Simulation summary

Compound; Method; G [GPa]; Young's modulus [GPa]
A15 Nb3Pb; PBE; 19; 54